Calculated properties

crystal & case & theory & remark & relaxation volume (charge +1, Fermi level at the valence band top) [Å³] & relaxation volume (charge +1, Fermi level at the conduction band bottom) [Å³] & slope of the formation energy with tensile biaxial strain in the (001) plane (charge +1, Fermi level at the valence band top) [meV/%] & slope of the formation energy with tensile strain under uniaxial stress along [100] (charge +1, Fermi level at the valence band top, minimum over orientations) [meV/%] & slope of the formation energy with tensile strain under uniaxial stress along [100] (charge +1, Fermi level at the valence band top, maximum over orientations) [meV/%] \\
\hline
alpha-Al$_{2}$O$_{3}$ & (Ca$_{Al}$–C$_{O}$) defect complex, in its lowest form at each charge & HSE06 hybrid DFT & not checked against measurements & 18.5 & 26.7 & -260 & -125 & -71 \\